Calculated properties

According to r2SCAN, ScHfIr (space group Pnma) has a mean imaginary dielectric constant ε₂ due to interband transitions at wavelengths of 800 to 2500 nm of 24.

According to r2SCAN, SrRh2GeP (space group I4mm) has a mean imaginary dielectric constant ε₂ due to interband transitions at wavelengths of 800 to 2500 nm of 22.

At the r2SCAN level, MgZrPt6 (space group P4/mmm) shows a mean imaginary dielectric constant ε₂ due to interband transitions at wavelengths of 800 to 2500 nm of 29.

At the r2SCAN level, Au4Be3 (space group I4/mmm) shows a mean imaginary dielectric constant ε₂ due to interband transitions at wavelengths of 800 to 2500 nm of 28.

At the r2SCAN level, ZrPt2Zn (space group Pmmn) shows a mean imaginary dielectric constant ε₂ due to interband transitions at wavelengths of 800 to 2500 nm of 27.

According to r2SCAN, LaY2Zn4Si4 (space group Immm) has a mean imaginary dielectric constant ε₂ due to interband transitions at wavelengths of 800 to 2500 nm of 24.

According to r2SCAN, RhSe (space group R3m) has a mean imaginary dielectric constant ε₂ due to interband transitions at wavelengths of 800 to 2500 nm of 31.

According to r2SCAN, La2NiN (space group Cmcm) has a mean imaginary dielectric constant ε₂ due to interband transitions at wavelengths of 800 to 2500 nm of 21.

According to r2SCAN, Ti3GaH (space group Pm-3m) has a mean imaginary dielectric constant ε₂ due to interband transitions at wavelengths of 800 to 2500 nm of 49.

At the r2SCAN level, Nb2WGa2 (space group P4/mbm) shows a mean imaginary dielectric constant ε₂ due to interband transitions at wavelengths of 800 to 2500 nm of 42.

According to r2SCAN, TaNb4Ni4P4 (space group I4/m) has a mean imaginary dielectric constant ε₂ due to interband transitions at wavelengths of 800 to 2500 nm of 42.

At the r2SCAN level, Ti4WRu5 (space group P4/mmm) shows a mean imaginary dielectric constant ε₂ due to interband transitions at wavelengths of 800 to 2500 nm of 33.

At the r2SCAN level, NbRu2Ir (space group P4/mmm) shows a mean imaginary dielectric constant ε₂ due to interband transitions at wavelengths of 800 to 2500 nm of 42.

According to r2SCAN+rVV10, Y4InTe2 (space group Cmcm) has a mean imaginary dielectric constant ε₂ due to interband transitions at wavelengths of 800 to 2500 nm of 21.

According to r2SCAN, Ni2InP (space group Pmmn) has a mean imaginary dielectric constant ε₂ due to interband transitions at wavelengths of 800 to 2500 nm of 31.

At the r2SCAN level, LaRu2B2 (space group Fddd) shows a mean imaginary dielectric constant ε₂ due to interband transitions at wavelengths of 800 to 2500 nm of 26.

According to r2SCAN, La2Ir3ZnAs4 (space group P-4m2) has a mean imaginary dielectric constant ε₂ due to interband transitions at wavelengths of 800 to 2500 nm of 23.

According to r2SCAN, Mn5Co3 (space group Cmmm) has a mean imaginary dielectric constant ε₂ due to interband transitions at wavelengths of 800 to 2500 nm of 38.

At the r2SCAN level, ZrMnGe (space group P4/nmm) shows a mean imaginary dielectric constant ε₂ due to interband transitions at wavelengths of 800 to 2500 nm of 24.

At the r2SCAN level, MgIrZnSi (space group P-6m2) shows a mean imaginary dielectric constant ε₂ due to interband transitions at wavelengths of 800 to 2500 nm of 8.6.

According to r2SCAN+rVV10, SrScBi (space group I4/mmm) has a mean imaginary dielectric constant ε₂ due to interband transitions at wavelengths of 800 to 2500 nm of 8.6.

At the r2SCAN level, CsAu3Ga2 (space group Pnma) shows a mean imaginary dielectric constant ε₂ due to interband transitions at wavelengths of 800 to 2500 nm of 37.

At the r2SCAN level, Pd4Cu3Bi (space group P4/mmm) shows a mean imaginary dielectric constant ε₂ due to interband transitions at wavelengths of 800 to 2500 nm of 43.

According to r2SCAN, Ca3Pd2In3Ge (space group P-62m) has a mean imaginary dielectric constant ε₂ due to interband transitions at wavelengths of 800 to 2500 nm of 39.